First-principles data

crystal  symmetry  case  functional  remark  result
hydroxylated HfO2 (monoclinic) (-111), 2.3 terminal + 2.3 bridging OH/nm^2  -  reaction O-H* + MoOCl4 → O-MoOCl3* + HCl (first ligand exchange), 1.31 nm² surface cell  r2SCAN+rVV10  not checked against measurements; a surface atom is also pulled from its site  reaction energy (from the separated reactants to the separated products, at the best site found) -1.74 eV
aqueous conversion of [Zr(C7H5O3)(OH)3(H2O)2] (distorted octahedral, singlet, ligand bound by 1 carboxyl O, protonated at phenolic O) to [Zr(C7H5O3)(OH)3(H2O)] (octahedral, singlet, ligand bound by 1 carboxyl O and 1 phenolic O, protonated at carboxyl O)  -  balanced by liquid water; ligand, in any protonation state: salicylate  r2SCAN-D4/SMD//B3LYP-D4 with no outer waters  not checked against measurements  standard Gibbs energy change at 25 °C 9.4 kJ/mol
amorphous In-Ga-Zn oxide (In:Ga:Zn = 1:3:6)  -  O atom (neighbours Ga at 1.94 Å (which has 4 O), Zn at 2.00 Å (4 O), Zn at 2.05 Å (3 O), Zn at 2.10 Å (3 O); 2.64 Å from the defect) at interstitial H (charge -1; as H on metal; nearest metals Zn at 1.6 Å, Zn at 1.7 Å, Zn at 2.9 Å, Zn at 3.1 Å and Zn at 3.2 Å)  HSE06 on r2SCAN geometries  such values missed their lab check; a learned potential made the glass; usually not the lowest form at this charge; includes a lasting rearrangement of the glass; the sign means little, as η is near 1  quadrupole coupling C_Q of ¹⁷O -2.47 MHz; field-gradient asymmetry η 0.89
gas-phase ion-pair formation e⁻ + WCl5(OtBu) → WCl4(OtBu)⁺ + Cl⁻ + e⁻  -  -  PBE0-D3(BJ)//ωB97X-D3(BJ)  not checked against measurements  thermochemical threshold energy at 0 K 6.55 eV
amorphous 5:1:3 indium-gallium-zinc oxide  -  O atom (bonded to 2 In and 2 Zn; 3.16 Å from the defect) at interstitial H (charge -1; as a hydroxyl; nearest metals In at 2.3 Å, Zn at 2.5 Å, In at 2.5 Å, In at 2.7 Å and Zn at 3.0 Å)  LAK on r2SCAN geometries  such values missed their lab check; a learned potential made the glass; metals trap two of the electrons, and in HSE06 such forms are almost never as stable as charge +1; includes a lasting rearrangement of the glass  quadrupole coupling C_Q of ¹⁷O 1.79 MHz
Na2Si2O5 in the amorphous state  -  reaction Na-O + NH3 → Na-NH2 + H-O of one molecule with one Na-O bond, bond length 2.33 Å (representative site), attacked Na bonded to 5 O, leaving O bonded to 1 Si and 3 Na, angles to the bond 94°, 101° and 113°, precursor state with the molecule alongside  r2SCAN+rVV10  a learned potential made the glass; other bonds change too  Bader charge of the attacked Na 0.87 e; Bader charge of the leaving O -1.61 e; Bader charge of the molecule's N -1.34 e; Bader charge of the transferred H 0.43 e
AlEt3 adsorbed on bare GaAs(110)  -  intact molecule, surface coverage 0.74 nm^-2  r2SCAN+rVV10  partly dissociated, with a bond stretched by over 18%  net Bader charge on the adsorbate 0.23 e; vacuum level shift on adsorption -0.46 eV
alpha-aluminum(III) oxide  R-3c, #167  La_Al-V_O pair, charge +1, spin 1/2, about C1 symmetry, nucleus: La with 10 O at 2.15 to 3.00 Å, part of the defect, 2.99 Å from the atom with the most spin  HSE06 hybrid DFT  the isotropic part lacks core polarization  isotropic ¹³⁹La hyperfine coupling a 547 MHz; axial ¹³⁹La hyperfine coupling b (A∥ = a + 2b) 75.8 MHz
H2 adsorbed on Mo(321) precovered with 6.3 I per nm²  -  1.11 nm² cell  RPBE//rev-vdW-DF2  the same calculation in rev-vdW-DF2 missed its lab check on clean surfaces; an adsorbed state may be short-lived; it may split as it lands; it binds differently on the clean surface  change in adsorption energy from the clean surface (positive if weaker) 0.28 eV
gaseous Hf(OMe)4(PH3)  -  name: tetramethoxo(phosphine)hafnium  binary-encounter-Bethe (BEB) theory on G0W0 levels//ωB97X-D3(BJ)  not checked against measurements  total electron-impact ionization cross section at 70 eV 29.7 Å²; total electron-impact ionization cross section at 100 eV 29.1 Å²; total electron-impact ionization cross section at 200 eV 23.5 Å²; total electron-impact ionization cross section at 500 eV 14.0 Å²; total electron-impact ionization cross section at 1000 eV 8.51 Å²
reaction Al(dmap)Cl2* → Al(dmap)Cl* + Cl* on Al/Cu-terminated θ-CuAl2(101)  -  dmap: 1-dimethylamino-2-propoxide  RPBE//rev-vdW-DF2  -  activation barrier from the adsorbed reactant 0.32 eV; energy of the transition state relative to the gas-phase reactant 0.03 eV
excess bromine atom in a-Ti42Si8N50  -  in one cell, at the most stable site, with nearby atoms Ti 2.53, Ti 2.61, Ti 2.65, N 2.80, Ti 2.81 Å away, without zero-point energy  PBEsol on rescaled r2SCAN geometries  not checked against measurements; the glass itself settled at a site, which makes this unsure; a cell of the glass isn't fully settled; a most stable site has a host atom moved to another place, and a lower one may have been missed; a learned potential made the glass  solution energy at the most stable site (per atom, from Br2 gas) -1.56 eV
diffusion of the pair of substitutional Si and a vacancy on Ta sites along the (10-12) twin boundary in WC-type TaN  -  -  DFT (PBEsol)  not checked against measurements  migration barrier (along [1-210]) 3.26 eV; migration barrier (along [10-1-1]) 3.99 eV
Ru/a-Al2O3/Ru junction with (0001)-oriented electrodes  -  Ru atom (bonded to 12 Ru at 2.61 to 2.73 Å; 4.2 Å into the electrode from the electrode's outer plane) in a stack  LAK ΔSCF on r2SCAN geometries  atoms' shifts narrowly missed their lab check; one small model of the interface; the stack has a lower, rebuilt form  difference of the Ru 3d binding energy from that of gaseous RuO4 (the solid's counted from the Fermi level, and the gas's from the vacuum level) -15.24 eV; core-level Ru 3d binding-energy shift (relative to the mean line inside the electrode) 0.00 eV
GaN(0001) surface precovered with 3/4 ML NH2 and 1/4 ML NH3 atop Ga, with 7.6 HF per nm² then adsorbed  -  removal of one surface atom as NH3(g), 1.05 nm² surface cell  HSE06//r2SCAN+rVV10  not checked against measurements; an upper bound; the polar slab has an unscreened field  removal energy (at the easiest site found, with any ligands taken from the surface) 0.23 eV
amorphous 2:1:2 indium-gallium-zinc oxide  -  O atom (bonded to 2 In and 1 Ga; to 2 In, 1 Ga and 1 Zn without the defect; 3.07 Å from the defect) at interstitial H (charge -1; as H on metal; nearest metals Zn at 1.7 Å, Zn at 1.7 Å, In at 3.2 Å, In at 3.2 Å and Zn at 3.5 Å)  r2SCAN meta-GGA  not checked against measurements; a learned potential made the glass; usually not the lowest form at this charge; without the cell's charged background, about 0.2 eV higher per unit of positive charge; with the core hole its sign may differ  initial-state O 1s binding-energy shift (relative to its element's mean in the defect-free film) -0.69 eV; initial-state O 1s binding-energy shift (relative to the same atom without the defect) -0.06 eV
alpha-quartz SiO2  P3221  Hg on Si's site, charge +1, spin 3/2, about C1 symmetry, nucleus: Hg with 2 O at 1.93 to 1.98 Å, part of the defect, 2.49 Å from the atom with the most spin  PBEsol on HSE06 geometries  a lower, rearranged state exists; the ground state is unsure  net spin on the atom (in its Voronoi cell) 0.153 electrons
3C-carborundum  F-43m, #216  Pb_C, charge state +3, 3 unpaired electrons, free-carrier scattering neglected, defect concentration 1 × 10²⁰ cm⁻³  r2SCAN + T-matrix and Boltzmann transport  this method missed its lab check on dopants that give free carriers; the defect's scattering is probably a little low; leaves out scattering by the defect's spin or reorientation  mean phonon-defect scattering rate from the force-constant change alone (2 THz) 0.27 ns⁻¹; mean phonon-defect scattering rate from the force-constant change alone (3 THz) 1.4 ns⁻¹; mean phonon-defect scattering rate from the force-constant change alone (4 THz) 5.2 ns⁻¹; mean phonon-defect scattering rate from the force-constant change alone (6 THz) 170 ns⁻¹; mean phonon-defect scattering rate from the force-constant change alone (8 THz) 170 ns⁻¹; mean phonon-defect scattering rate from the force-constant change alone (12 THz) 130 ns⁻¹
(CH3)2NNH2* → CH3N(CH2)NH2* + H* on Rh(111) precovered with 9.9 F/nm²  -  surface cell area 1.01 nm²  harmonic transition-state theory on RPBE//rev-vdW-DF2  any barrier to entering the layer is left out; may be too fast, as any rise to the separated fragments isn't counted  log10 of the reaction probability per collision from the gas (300 °C, if the layer doesn't block it) 0.0
the reactant complex of the gas-phase ligand exchange RhH2Cl + BH3 → RhH3 + BH2Cl  -  singlet  ωB97X-D3(BJ)  -  Rh-Cl distance (bond that the reaction breaks) 2.23 Å; Rh-Cl Mayer bond order (bond that the reaction breaks) 0.95; B-H distance (bond that the reaction breaks) 1.39 Å; B-H Mayer bond order (bond that the reaction breaks) 0.51; Rh-H distance (bond that the reaction forms) 1.67 Å; Rh-H Mayer bond order (bond that the reaction forms) 0.44
amorphous HfO2 on amorphous InGaZnO4  -  O atom (bonded to 3 Hf at 2.03 to 2.07 Å; 2.4 Å from the defect's centre; 1.9 Å into the amorphous HfO2 from the interface) at an O vacancy (charge 0; 1.8 Å into the amorphous HfO2 from the interface) in a stack  r2SCAN ΔSCF on HSE06 geometries  atoms' shifts narrowly missed their lab check; one small model of the interface; this charge may be bound only by the small cell  core-level O 1s binding-energy shift (relative to the same atom without the defect) 0.17 eV
reaction H3PO4 + SiH2(OH)(GeH3) → H2O + P(O)(OH)2(OSiH2GeH3) in aqueous solution  -  in pure water, 1 M undissociated molecules, continuum solvation only  ωB97M-V/SMD//B3LYP-D4  checked against only a few measurements  Gibbs energy of reaction at 25 °C 4.0 kJ/mol; electronic energy of reaction -15.8 kJ/mol
gaseous RuH(hfac)(CO)  -  name: carbonyl(hexafluoroacetylacetonato)hydridoruthenium  ωB97M-V//ωB97X-D3(BJ)  not checked against measurements  adiabatic electron affinity 2.37 eV
clean Ru(0001)  -  band of the Si-H stretch of SiH bonded to three Ru (one mode per cell) at the reacting site after the step SiH3(NiPr2) → SiH3* + NiPr2*, cell area 1.0 nm²  rev-vdW-DF2  the product may have lower forms  mean length of the stretching bonds 1.499 Å
InGaZnO4 in the amorphous state  -  O atom (bonded to 2 In and 2 Zn; 2.48 Å from the defect) at an O vacancy holding one H (charge -1; as H on metal; the missing O was bonded to 2 In and 1 Zn; nearest metals In at 1.8 Å, In at 1.9 Å, Zn at 2.2 Å, Ga at 2.8 Å and Ga at 3.0 Å)  HSE06 on r2SCAN geometries  such values missed their lab check; a learned potential made the glass; the structure isn't a minimum in HSE06; it may ionize in a larger cell; metals trap two of the electrons, and in HSE06 such forms are almost never as stable as charge +1  quadrupole coupling C_Q of ¹⁷O -3.01 MHz
hexagonal hafnium metal  P63/mmc, #194  Re_Hf at the (0001) I2 stacking fault  r2SCAN meta-GGA  not checked against measurements; a lower structure may be missing  segregation energy (on the site nearest the fault plane, negative if bound) -0.002 eV; segregation energy (on the lowest site near the fault, negative if bound) -0.175 eV
gaseous SiF(OMe)  -  name: fluoro(methoxo)silicon  binary-encounter-Bethe (BEB) theory on G0W0 levels//ωB97X-D3(BJ)  not checked against measurements  electron-impact ionization rate coefficient (Maxwellian electrons, kT = 2 eV) 1.6e-16 m³/s; electron-impact ionization rate coefficient (Maxwellian electrons, kT = 3 eV) 1.4e-15 m³/s; electron-impact ionization rate coefficient (Maxwellian electrons, kT = 5 eV) 9.7e-15 m³/s; electron-impact ionization rate coefficient (Maxwellian electrons, kT = 10 eV) 5.4e-14 m³/s
fluorinated monoclinic ZrO2(001), with 7.5 bridging F per nm², after replacing 5.6 O per nm² by 2 F each  -  1.07 nm² cell  rev-vdW-DF2//r2SCAN+rVV10  -  shift of the vacuum level from the unmodified surface (against the potential deep in the slab) 1.13 eV
S-doped AlSb (F-43m, 6.25% of Sb sites substituted, 1.1×10²¹ cm⁻³)  -  ordered array of charge-neutral dopants, undoped lattice constants from r2SCAN+rVV10  r2SCAN meta-GGA  not checked against measurements  mean linear lattice strain if the cell were freed -0.606 %; linear lattice strain per dopant density -5.66 Å³; calculated change in the band gap from the dopants' lattice strain alone -0.025 eV
CHNH2 adsorbed on Al-terminated D023-ZrAl3(110)  -  -  RPBE//rev-vdW-DF2  the same calculation in rev-vdW-DF2 missed its lab check  formation energy (against CH4(g), NH3(g) and H2(g)) 1.95 eV
a Si dangling bond (backed by two Si and one O) with As in place of the Si near the interface of SiO2 on Si0.75Ge0.25(001) strained to Si  -  0.8 Å into the Si0.75Ge0.25 from interface 2  r2SCAN meta-GGA  one site in one model; one charge is only metastable; the same calculation in HSE06 missed its lab check  transition level above valence band of Si0.75Ge0.25 (0/-1) 1.66 eV; transition level above valence band of Si0.75Ge0.25 (0/-2) 1.32 eV; transition level above valence band of Si0.75Ge0.25 (-1/-2) 0.98 eV
MoSi2  I4/mmm  free-standing 2.94 nm thick (110) film, 13 atomic layers, with 5.6 N atoms/nm² adsorbed in an ordered layer on the top face  r2SCAN meta-GGA  not checked against measurements  adsorption energy per N atom (against ½ N2, negative if bound, without zero-point energy) -0.62 eV